amorphous InGaZnO4 of low density (5.24 g/cm³), O atom (neighbours Ga at 1.92 Å (which has 3 O), Zn at 1.93 Å (3 O), Zn at 1.94 Å (4 O), Zn at 2.08 Å (4 O); 2.83 Å from the defect) at an O vacancy (charge 0; the missing O was bonded to 2 Ga and 1 Zn; nearest metals Ga at 1.5 Å, Ga at 1.6 Å, Zn at 1.9 Å, Zn at 3.1 Å and Ga at 3.7 Å), 1 eV broadening, energy scale calibrated to ZnO's measured peak by r2SCAN with a full core hole (remark: such values missed their lab check; a learned potential made the glass) → O K-edge XANES onset energy at σ = 0.25 Mb 532.34 eV, E_centroid (O K-edge XAS, 528–548 eV) 538.90 eV, energy of the 1st of 4 peaks in the oxygen K-edge X-ray absorption spectrum 534.7 eV, O K-edge NEXAFS peak energy (2nd peak out of 4) 536.9 eV, O K-edge absorption peak energy (3rd of 4 peaks) 540.1 eV, O K-edge XANES peak energy (peak 4 of 4) 545.4 eV
a-In-Zn-O (cation ratio In:Zn = 1:5), O atom (neighbours Zn at 1.98 Å (which has 4 O), Zn at 2.01 Å (4 O), Zn at 2.02 Å (4 O), Zn at 2.14 Å (4 O), Zn at 2.24 Å (4 O); 2.37 Å from the defect) at an O vacancy (charge +2; the missing O was bonded to 4 Zn; nearest metals Zn at 1.7 Å, Zn at 2.4 Å, Zn at 2.7 Å, Zn at 2.9 Å and In at 3.1 Å), 1 eV smearing, energy calibration from the experimental ZnO peak position by r2SCAN with a full core hole (remark: such values missed their lab check; a learned potential made the glass; includes a lasting rearrangement of the glass) → O K-edge XANES onset energy at σ = 0.25 Mb 532.21 eV, E_centroid (O K-edge XAS, 528–548 eV) 538.42 eV, energy of the 1st of 2 peaks in the oxygen K-edge X-ray absorption spectrum 534.2 eV, O K-edge NEXAFS peak energy (2nd peak out of 2) 545.2 eV
a-In-Ga-O (cation ratio In:Ga = 2:1), O atom (neighbours Ga at 2.07 Å (which has 6 O), In at 2.11 Å (6 O), In at 2.14 Å (6 O), In at 2.42 Å (7 O); 3.67 Å from the defect) at an O vacancy (charge +2; the missing O was bonded to 2 In and 2 Ga; nearest metals In at 1.8 Å, Ga at 2.1 Å, In at 2.2 Å, Ga at 2.6 Å and Ga at 3.4 Å), 1 eV smearing, energy calibration from the experimental ZnO peak position by r2SCAN with a full core hole (remark: such values missed their lab check; a learned potential made the glass; includes a lasting rearrangement of the glass) → O K-edge XANES onset energy at σ = 0.25 Mb 531.82 eV, E_centroid (O K-edge XAS, 528–548 eV) 538.32 eV, energy of the 1st of 2 peaks in the oxygen K-edge X-ray absorption spectrum 534.0 eV, O K-edge NEXAFS peak energy (2nd peak out of 2) 537.4 eV
amorphous oxide with a metal composition of In:Ga:Zn = 3:2:1, O atom (of a hydroxyl; neighbours Zn at 1.93 Å (which has 4 O), Zn at 1.94 Å (4 O); H at 0.983 Å; 0.98 Å from the defect) at interstitial H (charge +1; as a hydroxyl; nearest metals Zn at 2.4 Å, Ga at 2.5 Å, Zn at 2.5 Å, In at 2.9 Å and In at 3.1 Å), 1 eV smearing, energy calibration from the experimental ZnO peak position by LAK with a full core hole on r2SCAN geometries (remark: such values missed their lab check; a learned potential made the glass) → O K-edge XANES onset energy at σ = 0.25 Mb 533.42 eV, E_centroid (O K-edge XAS, 528–548 eV) 539.48 eV, energy of the 1st of 3 peaks in the oxygen K-edge X-ray absorption spectrum 538.1 eV, O K-edge NEXAFS peak energy (2nd peak out of 3) 540.6 eV, O K-edge absorption peak energy (3rd of 3 peaks) 543.6 eV